Computed values

Q: What does r²SCAN give for Sr2HfFeO6 (Fm-3m, No. 225)?
A: The v_L (polycrystal) is 6.189 km/s, the transverse wave speed c_T in a polycrystalline solid is 3.909 km/s and the Debye temperature Θ_D from the average sound velocity is 558.3 K.

Task: estimate the LDA result for CSe2 (P42/mnm) (remark: doubtful: it relaxed to a cell whose proportions differ from the given one's by over 8%).
Answer: volume per atom 26.3 Å³/atom

Task: estimate the HSE result for Ba2GeSe2S2 (P21/m) (on the lattice of Ba2SiSe2S2).
Answer: computed band gap 2.73 eV

Task: estimate the r2SCAN+D3(BJ) result for NbMo3Se6Te2 (P3m1, No. 156) (under 6 GPa).
Answer: volume per atom 20.0 Å³/atom

Task: estimate the r²SCAN result for CdSnSTe (I-4m2, No. 119).
Answer: unit cell dimension a 5.979 Å, length of lattice vector c 11.77 Å, D_calc 6.168 g/cc and ⟨d_NN⟩ 2.810 Å

Task: estimate the r2SCAN+rVV10 result for Y4SnPTe2 (Imma).
Answer: computed band gap 0.00 eV

Q: What does PET-OMat-S (machine-learned potential) give for In4Al3N2Sb5 (R3m, No. 160) (remark: without LO-TO splitting)?
A: The highest phonon wavenumber at q = 0 (without LO–TO splitting) is 685 cm^-1.

Q: What does rSCAN give for C22H8NiO6S12 (P21/c) (at 1.5 GPa) (remark: doubtful)?
A: The conduction-band effective mass is 1.78 m₀.